Simulation summary

zincblende InP in F-43m, No. 216, P-on-In antisite (P_{In}), charge +1, spin 1/2, about C3v symmetry, nucleus: In with 4 P at 2.55 to 2.57 Å, 2.57 Å from the atom with the most spin, mean of 3 alike / DFT-HSE06 (remark: its structure isn't quite that of the measured centre; rough, as it's sensitive to the k-mesh; the isotropic part lacks core polarization) / A_iso(¹¹⁵In): -5.08 MHz / anisotropic ¹¹⁵In hyperfine interaction constant b (A∥ = a + 2b): 5.44 MHz